Computed values

formula; symmetry; system; functional; mean outward displacement of first-shell atoms from the defect site [Å]; maximum displacement of a host atom from its unrelaxed position [Å]
EuGa₂Al₂ intermetallic; I4/mmm; neutral aluminum monovacancy (V_{Al}), cell size N_atoms = 25; PBEsol; -0.330; 0.342